Computed values

tetragonal LiCd2GaS4 [I-42m], under biaxial strain of -1.5% in the (001) plane by DFT-LDA => E_strain 1.634 meV/atom, mean in-plane stress (negative in compression) -0.762 GPa